DFT results

According to ωB97X-D3(BJ), gaseous NbPhF4⁺ (doublet, cation of: tetrafluoro(phenyl)niobium) has a center-to-ligand Nb-C separation of 2.216 Å, a shortest Nb–F bond length (central atom to ligand) of 1.817 Å, a max. central atom-ligand distance d(Nb-F) of 1.861 Å, a smallest carbon–niobium–fluorine angle of 81 degrees, a largest carbon–niobium–fluorine bond angle of 119 degrees and a narrowest F–Nb–F angle of 94 degrees.